As measured, Be on Si has a Schottky barrier for electrons of 0.75 eV (lightly doped n-type, diode saturation current) and a Schottky barrier for holes of 0.56 eV (p-type). r2SCAN with HSE06 band edges gives the Be/Si(001) interface an electron barrier of 0.56 eV and a hole barrier of 0.56 eV.
r2SCAN with HSE06 band edges gives ErPt2 on 6H-SiC(000-1) (remark: this method failed its lab check; 4f levels left out) an electron barrier of 0.40 eV and a hole barrier of 2.51 eV.
r2SCAN with HSE06 band edges predicts that the RuAl/6H-SiC(0001) interface (remark: this method failed its lab check) has an electron barrier of 1.34 eV and a hole barrier of 1.57 eV.
r2SCAN with HSE06 band edges gives the Hf$_{2}$Ga/ZnO(0001) interface (remark: this method failed its lab check) an electron barrier of -0.21 eV and a hole barrier of 2.71 eV.
r2SCAN with HSE06 band edges gives the HfRh$_{3}$/GaAs(001) interface (remark: this method failed its lab check) an electron barrier of 0.55 eV and a hole barrier of 0.68 eV.
r2SCAN with hybrid band edges predicts that amorphous Ba0.8Ge0.2O1.2 on GaSb (remark: a learned potential made the glass; this method failed its lab check) has an electron barrier of 1.635 eV and a hole barrier of 2.52 eV.
r2SCAN+rVV10 with HSE06 band edges gives Mo(110) on CdF2(110) (fluorite structure) an electron barrier of 0.16 eV.
r2SCAN+rVV10 with HSE06 band edges gives the VRh$_{3}$(100) (Pm$\bar{3}$m)/VFeSb(100) (F$\bar{4}$3m) interface (remark: this method failed a lab check: a barrier's change between two metals on one substrate) an electron barrier of 0.69 eV and a hole barrier of 0.76 eV.